Computed values

Yb2(C2O4)(HPO3)2·4H2O (P-1), (100) surface, ending in OH (out of OH2) over H (out of OH2) and O, from the bulk band edges / r2SCAN meta-GGA / electron affinity: 6.5 eV
orthorhombic Y2TiO5 (Pnma), (001) surface, ending in YO over O, from the bulk band edges / HSE06 hybrid DFT / E$_{vac}$ − E$_{VBM}$: 6.5 eV
monoclinic SrTeSe$_2$ (#6), N$_{Se}$ defect, Wyckoff position 2c at (-0.01, 0.25, 0.65), growth conditions giving the defect its lowest formation energy / r2SCAN+rVV10 with HSE06 band edges / E$_f$(q = +1, E$_F$ = E$_{VBM}$): 4.52 eV / E$_f$(q = 0, E$_F$ = E$_{VBM}$): 3.88 eV / E$_f$(q = -1, E$_F$ = E$_{VBM}$): 3.89 eV
Ca3WO6 (R-3), (01-12) surface, ending in CaO2 over Ca, from the bulk band edges / r2SCAN meta-GGA / electron affinity: 1.1 eV
triclinic Au(SeO$_3$)Cl (#2), self-localized hole / r2SCAN+rVV10 / energy gain upon self-trapping: 0.12 eV / energy level above the valence band maximum: 0.57 eV / lattice distortion energy: 0.45 eV / barrier height for site-to-site hopping: 0.12 eV
Y3AlO6 (Cmc21), F on O's site, site 8b at 0.16 0.02 0.27 / r2SCAN with HSE06 band edges (remark: further charges may be stable) / spectral width of the emission at room temperature (h⁺ capture, initial q = 0): 0.74 eV
Ti3Cu4 (I4/mmm), (110) surface, ending in Ti3Cu4 over Ti3Cu4 / r2SCAN meta-GGA / on-site magnetic moment μ of the outermost Ti atoms: 0.25 μ_B
tetragonal ordered Cu$_2$Cd$_{0.5}$Zn$_{0.5}$SnS$_4$ (#111), Cu vacancy migration, ion charge: 1, path: the easiest / r2SCAN on a learned potential's paths / migration energy barrier: 1.09 eV
orthorhombic SrCuScSe$_2$S (#63), V$_{Se}$ defect / r2SCAN with HSE06 band edges (remark: further charges may be stable) / unpaired electron count at charge +2: 0.00 / unpaired electron count at charge +1: 1 / unpaired electron count at charge 0: 0.00
monoclinic LaAsO$_3$ (#11), (10$\bar{1}$)-oriented surface, As-terminated, with 2 O beneath / r2SCAN meta-GGA / out-of-plane displacement of outer arsenic atoms (positive away from the slab centre): 0.20 Å
Hf2TiS6 (C2/m), Al on Ti's site, in the growth that favours it most / r2SCAN+rVV10 with HSE06 band edges / E$_{form}$ (E$_F$ at midgap): 0.60 eV
SrMgB2O5 (P21/c), O vacancy, site 4e at 0.15 0.62 0.87 / r2SCAN with HSE06 band edges / zero-phonon transition energy for electron capture by the q = +1 defect: 3.40 eV / relaxation energy for electron capture in charge state +1: 1.56 eV / average vibrational quantum for electron capture by a centre of charge +1: 88 meV / HR factor S, lower limit (e⁻ capture, charge state +1): 17.8 / classical barrier for nonradiative electron capture in the +1 charge state: 0.54 eV / vertical emission energy for radiative electron capture by the +1 state: 1.84 eV
monoclinic lead fluoride sulfate (#15), F$_{i}$ defect, defect formation energy minimized over growth conditions / r2SCAN with HSE06 band edges (remark: further charges may be stable) / E$_{form}$ (E$_F$ at midgap): -0.34 eV
tetragonal LaIrIn$_5$ (#123), neutral V$_{La}$ defect, La-rich limit / r2SCAN meta-GGA / defect formation energy (no ionic relaxation): 3.43 eV / net moment change: 0.0 μ_B
rhombohedral CoNiSi$_4$ (#166), (01$\bar{1}$2)-oriented surface, terminated by 2 Si, with CoNi beneath / r2SCAN meta-GGA / mean tensile surface stress (τ$_{11}$ + τ$_{22}$)/2: 0.5 N/m
Ba5Al5Sn (P-6m2), (10-10) surface, ending in Al over Ba2Sn / r2SCAN meta-GGA / workfunction: 2.7 eV
orthorhombic Y$_4$CS$_2$ (#65), (110)-oriented surface, S-terminated, with 2 Y beneath / r2SCAN meta-GGA / workfunction: 4.5 eV
HfTiS4 (C2/m), (100) surface, ending in 2 S over HfTi / r2SCAN+rVV10 / surface energy γ: 0.2 J/m2
zinc-blende GaAs (F-43m), B on Ga's site next to O on As's site / HSE06 hybrid DFT (remark: B_Ga–O_As(-3) has rearranged away from the named sites) / metastable triple acceptor level (3−/2−) above E$_v$: 1.04 eV / metastable triple acceptor level (3−/2−) below E$_c$: 0.31 eV
hexagonal Ti$_3$S$_4$ (#176), (30$\bar{3}$1)-oriented surface, terminated by S (out of TiS$_2$), with TiS (out of TiS$_2$) and S beneath / r2SCAN meta-GGA / out-of-plane displacement of outer sulfur atoms (positive away from the slab centre): -0.01 Å
Mn3Ni0.25Cu0.75N (Pm-3m), random alloy / r2SCAN meta-GGA / average first-neighbour Mn–Ni interatomic distance: 2.74 Å / average first-neighbour Mn–Cu interatomic distance: 2.78 Å
hexagonal Y$_3$Mg$_3$IrPd$_2$ (#189), (11$\bar{2}$0)-oriented surface, Mg-terminated, with 2 Y beneath / r2SCAN meta-GGA / workfunction: 3.0 eV
Y$_6$W$_{0.5}$Te$_{0.5}$O$_{12}$ (#148), chemically disordered alloy / HSE06 hybrid DFT / computed band gap in the presence of spin-orbit coupling: 4.51 eV
Gd3YO6 (R-3), (14-50) surface, ending in O (out of GdO) over O, Gd (out of GdO) and Gd4Y2O8, from the bulk band edges / r2SCAN meta-GGA / E$_{vac}$ − E$_{VBM}$: 5.4 eV